Simulation summary

Compound & Case & Functional & Remark & Reverse barrier height, E_b,rev, from products at infinite separation on the surface [eV] & Saddle-point energy with respect to the gaseous reactant [eV] \\
\hline
reaction Mo((CH3)3CN)2(N(CH3)2)2* → Mo((CH3)3CN)(N(CH3)2)2* + (CH3)3CN* on Mo(110) precovered with 9.1 O per nm² & 1.75 nm² cell & rev-vdW-DF2 & this method missed its lab check on clean surfaces' barriers & 2.72 & -2.57 \\